formula & space group & case & theory & tin isomer shift referenced to SnO$_{2}$ or CaSnO$_{3}$ [mm/s] & electric quadrupole splitting at the tin nucleus [mm/s] & tin electric field gradient (V$_{zz}$) [×10²¹ V/m²] & Sn-site field-gradient asymmetry parameter \\
\hline
Sr3Ir4Sn4 & I-43m & 119Sn Mössbauer spectrum & r²SCAN & 1.67 & 1.56 & -18.8 & 0.00 \\
Ni$_{9}$Sn$_{2}$Ge & P4/mmm & Mössbauer signal from 119Sn nuclei & r²SCAN & 1.42 & -0.08 & 1.02 & 0.00 \\
Na$_{3}$Cr$_{3}$SnS$_{8}$ & R$\bar{3}$m & Mössbauer signal from 119Sn nuclei & r²SCAN & 1.18 & -0.08 & 0.90 & 0.36 \\
Y3Zn9Sn2 & Immm & 119Sn Mössbauer spectrum & r²SCAN & 1.81 & -0.91 & 10.9 & 0.23 \\
NiGa$_{2}$SnO$_{6}$ & R3 & Mössbauer signal from 119Sn nuclei & r²SCAN & 0.25 & -0.32 & 3.88 & 0.00 \\
Hf$_{9}$InSn$_{2}$ & P4/mmm & Mössbauer signal from 119Sn nuclei & r²SCAN & 1.38 & 0.03 & -0.42 & 0.00 \\
Pb$_{5}$SnCl$_{12}$ & C2/m & Mössbauer signal from 119Sn nuclei & r2SCAN+rVV10 & 4.40 & -0.44 & 5.30 & 0.01 \\
Ti5Pd6Sn & Immm & 119Sn Mössbauer spectrum & r²SCAN & 1.55 & -0.81 & 9.70 & 0.21 \\
La$_{2}$Au$_{3}$Sn & Pmm2 & Mössbauer signal from 119Sn nuclei & r²SCAN & 1.88 & -1.08 & 12.7 & 0.34 \\
Sn(OH)Cl & C2/m & 119Sn Mössbauer spectrum & r2SCAN+rVV10 & 3.75 & 1.44 & -17.2 & 0.28 \\
Rb$_{2}$CaSn$_{2}$S$_{4}$ & C2/m & Mössbauer signal from 119Sn nuclei & r2SCAN+rVV10 & 2.79 & 1.21 & -14.6 & 0.05 \\
ZnSnAsP & R3m & Mössbauer signal from 119Sn nuclei & r²SCAN & 1.79 & 0.89 & -10.7 & 0.00 \\